First-principles data

Calculations on Pb₃Mg₂S₄Se (R3m) with LDA yield a volume of 28 Å³ per atom.
With r2SCAN+D4, we obtain for Cu2GaBS4 (I-4) a formation energy of -0.6 eV per atom.
With LDA, we obtain for HfTiAsP (P63mc) (remark: doubtful: it includes the strain energy of another functional's geometry) a formation energy of -1.2 eV per atom.
Calculations on PtNb₇ (P4/mmm) with HSE06 yield a volume of 17 Å³ per atom.
With PBEsol, we obtain for Mo₃Nb₂HfN₆ (P312) a calculated band gap of 0.0 eV.
Calculations on Au2In2Sb (P-3m1) (-4.5% uniaxial strain along [11-20]) with PBEsol yield a volume of 23 Å³ per atom.
Calculations on Sr2CaPbS4 (P2/m) with rev-vdW-DF2 (remark: doubtful: it includes the strain energy of another functional's geometry) yield a formation energy of -1.9 eV per atom.
With PBEsol, we obtain for Au₂Pd₃Ca (P6/mmm) an elastic constant C33 of 277.1 GPa, an elastic constant C44 of 46.58 GPa, a Drude plasma energy (mean over directions) of 4.515 eV, a Drude plasma energy (in the basal plane) of 3.945 eV, a Drude plasma energy (along c) of 5.478 eV and a resistivity times mean free path, ρλ (mean over directions) of 14.36 10⁻¹⁶ Ω m².
With r²SCAN, we obtain for Nb5VMo2 (C2) a volume of 17 Å³ per atom.
Calculations on InBaSi₂Ge (Imm2) (keeping the BaInGa₂Ge lattice) with HSEsol yield a calculated band gap of 0.0 eV.
Calculations on Ru₂Mn₂YLaP₄ (C222) with r²SCAN yield a lattice constant a of 5.664 Å, a lattice constant b of 9.857 Å, a lattice constant c of 5.670 Å, a density of 6.964 g/cm³ and a mean distance to the nearest neighbour of 2.450 Å.
With HSE06, we obtain for NiV₅ (P2/m) ((001)-plane biaxial strain: +1%) a density of states within about 0.2 eV of the Fermi level of 0.837 states/eV per atom, an energy relative to the unstrained cell of 1.713 meV/atom and a mean in-plane stress, positive in tension of 1.734 GPa.
Calculations on GaNb₂C (R-3m) with optB86b-vdW yield a volume of 15 Å³ per atom.
Calculations on HgSr₂Ge (Fm-3m) with PET-OMAD-S (machine-learned potential) yield a longitudinal speed of sound in a polycrystal of 3.252 km/s, a transverse speed of sound in a polycrystal of 1.956 km/s and an elastic Debye temperature of 210.5 K.
With HSE06, we obtain for Mg₄HgSe₄Te (Imm2) (remark: without LO-TO splitting) a highest zone-center phonon frequency of 313 cm⁻¹.
With vdW-DF2, we obtain for MoVN (P4/nmm) a density of states within about 0.2 eV of the Fermi level of 0.686 states/eV per atom.
Calculations on PdPtZr₂Si₂ (P-6m2) with mBEEF (remark: doubtful: it relaxed to a cell whose proportions differ from the given one's by over 8%) yield a volume of 17 Å³ per atom.
Calculations on ordered InTe₀.₅Se₀.₅ (P-6m2) with PET-OMAD-S+D3(BJ) (machine-learned potential) yield a formation energy of -0.3 eV per atom.
With r2SCAN+rVV10, we obtain for ordered HgSe₀.₈Te₀.₂ (R-3m) (remark: doubtful: it includes the strain energy of another functional's geometry) a formation energy of -0.1 eV per atom.
Calculations on Hg₃BeS₄ (P-43m) with PBEsol yield a calculated band gap of 0.4 eV.
Calculations on Zn₃Hg₂MgS₆ (P3m1) (under 1.5 GPa) with PET-MAD-S 1.6 (machine-learned potential) yield a volume of 22 Å³ per atom.
With HSE06, we obtain for GaAlMg₃Se₆ (R3m) a calculated band gap of 0.5 eV.
Calculations on Sn₈PtIr₃ (Pm-3m) with HSE06 (remark: doubtful) yield a density of states within about 0.4 eV of the Fermi level of 0.260 states/eV per atom and an energy of mixing from PtSn2 and IrSn2 in the Fm-3m structure of -32.99 meV/atom.
Calculations on Hg₄CdMgTe₆ (P3m1) ((0001)-plane biaxial strain: +0.5%) with HSE06 yield a volume of 35 Å³ per atom.
With HSE06, we obtain for PbMgAsP (I2₁2₁2₁) a calculated band gap of 0.8 eV.
Calculations on Al₂GaBN₄ (I-4) with PBEsol yield a formation energy of -1.1 eV per atom.
With r2SCAN+D4, we obtain for Al₅In₂P₃As₄ (R3m) (remark: doubtful: it includes the strain energy of another functional's geometry) a formation energy of -0.5 eV per atom.
With r²SCAN, we obtain for TiNbGa2 (P4/mmm) a resistivity at 300 K of 17 μΩ cm.
With mBJ, we obtain for HgCaI₂ (R-3m) ((11-20)-plane biaxial strain: +4.5%) a calculated smallest direct gap of 3.203 eV.
Calculations on Ge5Sn (I-4m2) with r²SCAN yield a density of 5.382 g/cm³, a mean distance to the nearest neighbour of 2.505 Å, a lattice constant a of 4.119 Å, a lattice constant c of 17.53 Å and a mean distance from the Sn site to its 4 nearest neighbours of 2.608 Å.
With r²SCAN, we obtain for Pb₅C₄Ge (I-4m2) ((001)-plane biaxial strain: +0.5%) a density of states within about 0.2 eV of the Fermi level of 0.140 states/eV per atom, an energy relative to the unstrained cell of 0.371 meV/atom and a mean in-plane stress, positive in tension of 0.568 GPa.
With LDA, we obtain for YNaO₂ (P6₃/mmc) a calculated smallest direct gap of 3.990 eV.